{"formula": "CrMoW", "sg": "P-4m2", "xc": "DFT-r2SCAN", "volumetric mass density [g cm⁻³]": 12.38, "mean distance to the closest neighbouring atom [Å]": 2.530, "lattice parameter a [Å]": 5.058, "c lattice constant [Å]": 6.958, "mean distance between the molybdenum site and the 16 closest atoms [Å]": 2.973}
{"formula": "MgS₂Zn", "sg": "Pmc2₁", "case": "under uniaxial strain of -1.2% in the [010] direction", "xc": "TASK", "average electron effective mass [mₑ]": 0.30}
{"formula": "Rb2Al2As2O", "sg": "C2/m", "xc": "DFT (LDA)", "remark": "doubtful", "hole effective mass (harmonic mean over directions) [mₑ]": 1.195}
{"formula": "CdCu₂GeSe₂Te₂", "sg": "Fmm2", "case": "uniaxial strain ∥ [100]: -2.4%, transverse dimensions constant", "xc": "DFT-HSE06", "calculated energy band gap [eV]": 0.6}
{"formula": "AgScSe₂", "sg": "P3m1", "xc": "SCAN", "hole effective mass (harmonic mean over directions) [mₑ]": 0.364}
{"formula": "SSe₃TiZr", "sg": "Pm", "case": "under uniaxial strain of +1.5% in the [001] direction", "xc": "r²SCAN+rVV10", "E_strain [meV atom⁻¹]": 1.754, "tension-positive uniaxial stress [GPa]": 1.733}
{"formula": "RbIBr2", "sg": "R-3m", "xc": "DFT-HSE06", "remark": "doubtful", "hole effective mass (harmonic mean over directions) [mₑ]": 2.111}
{"formula": "Al₈RhTa₂Ti", "sg": "Pmm2", "xc": "PET-OMat-S (machine-learned potential)", "min. optical phonon freq. at Γ (imag. as negative) [cm^-1]": 67.57}
{"formula": "Ba2Si3O8", "sg": "P21", "case": "+0.75% biaxial strain in the (001) plane", "xc": "DFT-r2SCAN", "min. optical phonon freq. at Γ (imag. as negative) [cm^-1]": 48.21, "relative permittivity εr (electronic contribution, averaged over directions)": 2.673, "n∞ (orientational average)": 1.635, "measured": "unstrained Ba2Si3O8 (orthorhombic): refractive index 1.62 (single crystal, at 589 nm, least principal value)"}
{"formula": "F₆RbTa", "sg": "R-3m", "xc": "DD-r²SCANH", "calculated energy band gap [eV]": 12.5}
{"formula": "Co₃Ir", "sg": "Imm2", "case": "(001) biaxial strain, ε = -0.8%", "xc": "DFT-r2SCAN", "net magnetization [μB/atom]": 1.4}
{"formula": "C₇H₅Br₂NO₂", "sg": "P-1", "xc": "PBEsol+D3", "remark": "doubtful", "average electron effective mass [mₑ]": 6.67}